DFT results

Formula, Space group, Theory, Remark, Energy of mixing from PbTe2 and GeTe2 in the I4/mcm structure [meV/atom]
Pb3GeTe8, P422, PBEsol, doubtful: the cell and its end members may not have kept one structure, 6.160